DFT results

formula, space group, theory, remark, result
trigonal Cs8 I8 O48 Po1 Sn7, "P3, No. 143", r²SCANh, -, net moment 0.00 μB per atom
tetragonal Ca3 Ge1 S1 Se3, "I-4, No. 82", r²SCAN+rVV10, -, shear modulus 32 GPa; Young's modulus 80 GPa
hexagonal Nb1 P4 Si2, "P63/mmc, No. 194", DFT (r2SCAN), -, net moment 0.09 μB per atom
corundum-type V2O3, R-3c, SCAN, the magnetic order is undecided, net moment 0.00 μB per atom
(11-20)-oriented rhombohedral B1 N1 surface, "R3m, No. 160", DFT (r2SCAN), -, ionization potential 6.80 eV
monoclinic Al1 F31 Mg7 O1 Zn8, "Cm, No. 8", r²SCAN+rVV10, -, bulk modulus 115 GPa
orthorhombic Cd3 Cs2 S4, "C222, No. 21", DFT (r2SCAN), -, volume 29.9 Å³ per atom
orthorhombic Co1 Mn1 O2, "Pna21, No. 33", r²SCAN+U, -, bulk modulus 130 GPa